Computed values

Si3Ge (space group P-4m2) in which Ga replaces 0.694% of the Si atoms (2.5×10²⁰ cm⁻³), ordered alloy, periodic array of neutral dopants, site beside 2 Si and 2 Ge, at the undoped r2SCAN lattice, site symmetry mm2, no spin-orbit coupling | LAK on r2SCAN geometries (remark: not checked against measurements; another form is close in energy, and other methods may prefer it) | Ec(0.33 of Γ→Z) − E_CBM in the undoped host: 0.156 eV | Δ energy of the conduction valley 0.33 of the way from Γ to Z above the CBM, doped vs. undoped: -0.002 eV
MgO (space group Fm-3m), Al on Mg's site next to a vacancy of Mg, charge 0, spin 1/2, about Cs symmetry, nucleus: Al with 6 O at 1.91 to 2.06 Å, part of the defect, 3.58 Å from the atom with the most spin | r2SCAN on HSE06 geometries (remark: HSE06, which gave the structure, may spread the hole too far; its structure isn't quite that of the measured centre; the isotropic part lacks core polarization) | ²⁷Al Fermi contact coupling A_iso: -1.60 MHz | ²⁷Al anisotropic hyperfine constant b (A∥ = a + 2b): 0.30 MHz
dissociation of gaseous As(CF3)2 into As(CF3) and CF3 | CCSD(T)//ωB97X-D3(BJ) (remark: not checked against measurements) | ΔE_diss(0 K): 2.42 eV
the reaction Al(CH3)3I* + Cu* → Al(CH3)2I* + Cu(CH3)* on Cu(111) | RPBE//rev-vdW-DF2 (remark: this method puts whole depositions too far uphill; an adsorbate has partly split) | reaction energy E_rxn, non-interacting separate adsorbates: -0.43 eV
aqueous cleavage of the Ge-Ge bond of Ge(OGeH3)2(GeH3)-GeH3 (a cluster model of germanium under its native oxide) by water, 3 further explicit waters, in pure water, associative path | LC-ωPBE-D3(BJ)/SMD//B3LYP-D4 (remark: this method missed its lab check; the change with temperature is unreliable; ωB97M-V's barriers for Ge and SiGe are far above those from measured etch rates) | log10(k_Eyring/s⁻¹) per bond at 80 °C in pure water: -10.9 | log10(k_Eyring/s⁻¹) per bond at 160 °C in pure water: -8.3
Ir diffusion in bulk hcp Ru | DFT-PBEsol (remark: the same calculation in r2SCAN missed its lab check) | diffusion barrier of the Ir_RuV_Ru pair: 2.69 eV
V_O+SH near the interface of amorphous SiO2 on amorphous InGaZnO4, 0.8 Å into the amorphous InGaZnO4 from interface 1 | HISS (remark: one site in one model; the passivant doesn't stay bonded at the defect; includes a wider rearrangement of the stack; an unsure charge correction; the same calculation in HSE06 missed its lab check) | defect level (+6/+5) above EV of a-InGaZnO4: 1.66 eV | defect level (+5/+1) above EV of a-InGaZnO4: 2.36 eV
silanol-terminated SiO2 (α-cristobalite, (101) face) with 4.9 single ≡Si–OH sites per nm², C atom (in C4H10AlO4; bonded to 3 H and Al) of the adsorbed product of the step O-AlMe(OiPr)* + O3 → O-AlMe(OCMe2-OOOH)* (earlier: AlMe2(OiPr) monomer binds at O-H and loses Me as CH4), coverage 0.61 per nm² | r2SCAN ΔSCF on r2SCAN+rVV10 geometries (remark: not checked against measurements; the product may have lower forms) | initial-state part of the C 1s shift (relative to C bonded to 3 H and Al in gaseous AlMe2(OiPr)): -0.09 eV